Simulation summary

r2SCAN+rVV10 gives the reaction C4H10O3P* + H2 → BuPO3H2 + H* at a full inhibitor layer of butylphosphonic acid (bound by BuPO3H2 + H* → PC4H10O3* + H2; 5.1 per nm²) on Si(100)-(2×1) with two H per dimer, one on each dimer atom (1.18 nm² surface unit cell) (remark: this method missed its lab check on layers' densities and losses; from a constrained structure, not a true saddle) a reaction barrier from the adsorbed state of 2.69 eV and an energy of the transition state with respect to the separated reactants of 2.65 eV.
rev-vdW-DF2//r2SCAN+rVV10 predicts that the reaction [C5H14NSi]* + Hf(NMe2)4 → NMe2* + [C5H14NSi]Hf(NMe2)3* (Hf(NMe2)4 = tetrakis(dimethylamido)hafnium) at a full inhibitor layer of (dimethylamino)trimethylsilane (bound by SiMe3(NMe2) → SiC5H14N* + ½ H2; 2.2 per nm²) on bare (10-10) face of ruthenium (0.92 nm² surface unit cell) (remark: not checked against measurements; a structure isn't fully relaxed; crowded by its periodic images; from a constrained structure, not a true saddle; its electronic state is in doubt; r2SCAN+rVV10's magnetism here may be an artefact) has a reaction barrier from the adsorbed state of 3.61 eV.
ωB97M-V//r2SCAN+rVV10 predicts that the reaction Ru(dmbd)(CO)3 → Ru(dmbd)(CO)2* + CO (Ru(dmbd)(CO)3 = tricarbonyl(2,3-dimethylbutadiene)ruthenium) on clean amorphous HfO₂ (1.19 nm² surface unit cell) (remark: r2SCAN+rVV10 missed its lab check on barriers; a lower path may exist; one patch of a glass that a learned potential made) has a reaction barrier from the adsorbed state of 1.49 eV and an energy of the transition state with respect to the separated reactants of 0.13 eV.
rev-vdW-DF2//r2SCAN+rVV10 gives the reaction [C2H5O]* + Ru(chd)(CO)3 → [C2H5O]Ru(chd)(CO)2* + CO (Ru(chd)(CO)3 = tricarbonyl(1,3-cyclohexadiene)ruthenium) at a full inhibitor layer of ethanol (bound by EtOH → C2H5O* + ½ H2; 6.7 per nm²) on TiN (100), bare (1.78 nm² surface unit cell) (remark: not checked against measurements; from a constrained structure, not a true saddle; its electronic state is in doubt) a reaction barrier from the adsorbed state of 5.96 eV.